NbFe6Ge6 [P6/mmm]
functional: r2SCAN
elongation of the equilibrium crystal habit: 1
flatness of the Wulff construction: 1.11
mean surface energy of the equilibrium morphology: 1.35 J m-2
5 nm particle formation energy: 0.034 eV per atom
sphericity of the Wulff shape: 0.93